Calculated properties

amorphous HfO2 surface with 6.7 nm⁻² OH, modified by OH→Cl replacement at 1.7 nm⁻², recoil ejection of Cl from the surface, outward normal impulse on the chlorine atom, bound to the surface via 2 hafnium neighbors and recessed 2.32 Å from the highest atom, 1.19 nm² simulation cell at 0 K by r²SCAN molecular dynamics (remark: not checked against measurements; it probably comes clear as an ion, and the cost of making it neutral is counted; a learned potential made the glass) -> minimum recoil energy for ejection 6.75 eV, recoil threshold in units of the frozen-atom removal energy 1.17